Computed values

Sc₅CN₄ (No. 87) by DFT (r2SCAN) -> formation enthalpy -1.76 eV atom⁻¹
Pd₅Se₄ (No. 87) by DFT (LDA) -> formation enthalpy -0.25 eV atom⁻¹
SnCo₂Th (No. 225) by DFT (r2SCAN) -> formation enthalpy -0.20 eV atom⁻¹
Zr₄Y₂C₃N₃ (No. 156) by DFT (r2SCAN) -> formation enthalpy -1.46 eV atom⁻¹
NiMg₂Y (No. 63) by DFT (r2SCAN) -> formation enthalpy -0.22 eV atom⁻¹
RuZr₂SrSb (No. 129) by DFT (r2SCAN) -> formation enthalpy -0.77 eV atom⁻¹
MgYLa₂O₅Cl (No. 14) by r²SCAN+rVV10 -> formation enthalpy -3.53 eV atom⁻¹
TaInF₆ (No. 13) by DFT (r2SCAN) -> formation enthalpy -3.14 eV atom⁻¹